First-principles data

A surface Si atom (bonded to 3 N, and to C of the adsorbate; 0.4 Å above the adsorbate-free surface's top heavy atom) beside intact adsorbed GaMe3 on bare β-Si3N4(10-10) (coverage 0.76 per nm²) was studied in r²SCAN+rVV10 (remark: partly dissociated, with a bond stretched by over 18%; at best metastable, as a reacted form is lower), where its shortest Si–N bond equals 1.69 angstrom, its maximum bond distance r_max(Si–N) equals 1.71 angstrom and its surface–adsorbate Si–C bond length equals 1.91 angstrom.